Calculated properties

We ran DFT-r2SCAN on Bi2GeMnS6 (R3) (remark: not the ground state) and found that its unit cell dimension a is 6.702 Å and its cell parameter along the c axis is 17.54 Å.
We ran DFT-r2SCAN on MoV7 (R-3m) and found that its unit cell dimension a is 8.406 Å and its cell parameter along the c axis is 10.62 Å.
When S_O (site 4 of 4) in BaO6PbZr2 (Cm) (1/18 substitution) is calculated with DFT-r2SCAN, the unit cell dimension a is 5.893 Å, the cell parameter along the b axis is 5.853 Å, the cell parameter along the c axis is 9.058 Å, the mean dopant-site bond length (CN = 2) is 2.539 Å and the relative variation of the volume per atom is 5.651 %.
We ran DFT-r2SCAN on cobalt(II) selenide (CoSe) (R3m) and found that its unit cell dimension a is 9.858 Å and its cell parameter along the c axis is 3.264 Å.
We ran DFT-r2SCAN on InAl7P2As6 (Pm) and found that its unit cell dimension a is 6.956 Å, its cell parameter along the b axis is 4.018 Å and its cell parameter along the c axis is 13.31 Å.
We ran DFT-r2SCAN on In_Ni (6-fold site) in La2Ni2O5 (C2/c) (1/8 substitution) and found that its unit cell dimension a is 7.902 Å, its cell parameter along the b axis is 7.843 Å, its cell parameter along the c axis is 7.569 Å, its mean dopant-site bond length (CN = 6) is 2.130 Å and its relative variation of the volume per atom is 3.048 %.
We ran DFT-r2SCAN on Hf substituting for V (site 1 of 2) in VTaNbC3 (P3m1) (16.7% Hf) and found that its unit cell dimension a is 3.120 Å, its cell parameter along the c axis is 15.18 Å, its mean dopant-site bond length (CN = 6) is 2.228 Å and its relative variation of the volume per atom is 1.896 %.
When Ti_Sc in AgSc2Zn (P4/mmm) (1/16 substitution) is calculated with DFT-r2SCAN, the unit cell dimension a is 3.365 Å, the cell parameter along the c axis is 6.711 Å, the mean dopant-site bond length (CN = 14) is 3.084 Å and the relative variation of the volume per atom is -0.815 %.
We ran DFT-HSE06 on Ag2MgS4Ti (I-4) and found that its unit cell dimension a is 5.770 Å and its cell parameter along the c axis is 11.02 Å.
When Cu2Hf (P6/mmm) is calculated with DFT-r2SCAN, the unit cell dimension a is 4.235 Å and the cell parameter along the c axis is 2.855 Å.
We ran DFT-r2SCAN on Si_Ge in Ag2GeLaSn (I4mm) (1/5 substitution) and found that its unit cell dimension a is 4.460 Å, its cell parameter along the c axis is 11.39 Å, its mean dopant-site bond length (CN = 5) is 2.578 Å and its relative variation of the volume per atom is -0.538 %.
When Al_Ga (next to 3 Pd, 2 Pt and 6 Ti) in Ga2PdPtTi2 (P-6m2) (1/12 substitution) is calculated with DFT-r2SCAN (remark: doubtful: the k-mesh, or the interpolation on it, may be too coarse), the unit cell dimension a is 4.400 Å and the cell parameter along the c axis is 5.415 Å.
When Ir_Ga (site 2 of 2) in 3R-gallium(II) selenide (1/14 substitution) is calculated with HSE06+D3, the unit cell dimension a is 3.783 Å, the cell parameter along the c axis is 24.34 Å, the mean dopant-site bond length (CN = 4) is 2.419 Å and the relative variation of the volume per atom is -0.349 %.
We ran DFT-r2SCAN on Pt_Ag in AgGaMg2Se4 (I-42m) (1/8 substitution) and found that its unit cell dimension a is 6.020 Å, its cell parameter along the c axis is 11.24 Å, its mean dopant-site bond length (CN = 4) is 2.548 Å and its relative variation of the volume per atom is -0.492 %.
When Se_Mg in wurtzite magnesium telluride (1/18 substitution) is calculated with DFT-HSE06, the unit cell dimension a is 4.561 Å, the cell parameter along the c axis is 7.567 Å, the mean dopant-site bond length (CN = 4) is 3.014 Å and the relative variation of the volume per atom is 0.946 %.
We ran DFT-r2SCAN on In_Ga (site 1 of 3) in Al3AsGa3Sb5 (Pm) (1/6 substitution) and found that its unit cell dimension a is 7.490 Å, its cell parameter along the b axis is 4.322 Å, its cell parameter along the c axis is 10.57 Å, its mean dopant-site bond length (CN = 4) is 2.756 Å and its relative variation of the volume per atom is 1.667 %.
We ran DFT-r2SCAN on ordered Cd0.6Zn0.4Se0.4Te0.6 (Cm) and found that its unit cell dimension a is 7.601 Å, its cell parameter along the b axis is 4.389 Å and its cell parameter along the c axis is 18.12 Å.
When Zr_Sc (site 1 of 2) in Sc3Te4 (Cmmm) (1/12 substitution) is calculated with DFT-r2SCAN, the unit cell dimension a is 8.358 Å, the cell parameter along the b axis is 11.56 Å, the cell parameter along the c axis is 4.127 Å, the mean dopant-site bond length (CN = 6) is 2.967 Å and the relative variation of the volume per atom is -0.262 %.
We ran DFT-r2SCAN on Pd_Ni in Ni4YZn8 (C2/m) (1/8 substitution) and found that its unit cell dimension a is 9.874 Å, its cell parameter along the b axis is 8.502 Å, its cell parameter along the c axis is 5.033 Å, its mean dopant-site bond length (CN = 10) is 2.597 Å and its relative variation of the volume per atom is 1.859 %.
We ran DFT-PBEsol on La2Co3PtAs4 (P-4m2) and found that its unit cell dimension a is 4.192 Å and its cell parameter along the c axis is 9.557 Å.
When Ni_Si in Hf2SiZn (P-1) (1/8 substitution) is calculated with DFT-r2SCAN, the unit cell dimension a is 3.735 Å, the cell parameter along the b axis is 5.327 Å, the cell parameter along the c axis is 7.552 Å, the mean dopant-site bond length (CN = 9) is 2.665 Å and the relative variation of the volume per atom is -0.135 %.
We ran DFT-r2SCAN on Ga8N7P (Cm) and found that its unit cell dimension a is 10.66 Å, its cell parameter along the b axis is 6.524 Å and its cell parameter along the c axis is 7.777 Å.
When N_Se (6-fold site) in Se4Ti3 (P63/m) (1/16 substitution) is calculated with DFT-r2SCAN, the unit cell dimension a is 9.785 Å, the cell parameter along the c axis is 3.526 Å, the mean dopant-site bond length (CN = 6) is 2.263 Å and the relative variation of the volume per atom is -3.647 %.
When Si_Ga in As2GaIn2Sb (P-3m1) (1/4 substitution) is calculated with DFT-r2SCAN, the unit cell dimension a is 3.948 Å, the cell parameter along the c axis is 10.29 Å, the mean dopant-site bond length (CN = 6) is 2.640 Å and the relative variation of the volume per atom is -0.660 %.
When BiCa4OPt (I4mm) is calculated with DFT-r2SCAN, the unit cell dimension a is 4.629 Å and the cell parameter along the c axis is 16.05 Å.
We ran DFT-r2SCAN on Ge_Ga in ordered AgGaS1.5Te0.5 (C2) (1/8 substitution) and found that its unit cell dimension a is 12.23 Å, its cell parameter along the b axis is 5.824 Å, its cell parameter along the c axis is 6.034 Å, its mean dopant-site bond length (CN = 4) is 2.486 Å and its relative variation of the volume per atom is 1.076 %.
When BaPt2Zn2 (I4/mmm) is calculated with DFT-r2SCAN, the unit cell dimension a is 4.367 Å and the cell parameter along the c axis is 10.96 Å.
We ran DFT-r2SCAN on Bi substituting for Ta (site 3 of 3) in Ta3Nb4N7 (P3m1) (11.1% Bi) and found that its unit cell dimension a is 2.962 Å, its cell parameter along the c axis is 20.32 Å, its mean dopant-site bond length (CN = 6) is 2.433 Å and its relative variation of the volume per atom is 1.892 %.
When MoSi8TaW2 (C2/m) is calculated with DFT-r2SCAN, the unit cell dimension a is 9.110 Å, the cell parameter along the b axis is 9.116 Å and the cell parameter along the c axis is 4.554 Å.
We ran DFT-r2SCAN on Ba3Pt4Sn4 (I-42m) and found that its unit cell dimension a is 8.462 Å and its cell parameter along the c axis is 8.438 Å.
In experiments on LiCdBO3 (P-6), a = 8.324, c = 3.264 Å (hexagonal, single crystal, X-ray diffraction). When LiCdBO3 (P-6) is calculated with DFT-r2SCAN, the unit cell dimension a is 8.312 Å and the cell parameter along the c axis is 3.254 Å.
When Sn_Sb (site 3 of 3) in Sb4Y2Zn (P-4m2) (1/16 substitution) is calculated with DFT-r2SCAN, the unit cell dimension a is 4.309 Å, the cell parameter along the c axis is 9.905 Å, the mean dopant-site bond length (CN = 2) is 2.638 Å and the relative variation of the volume per atom is -0.477 %.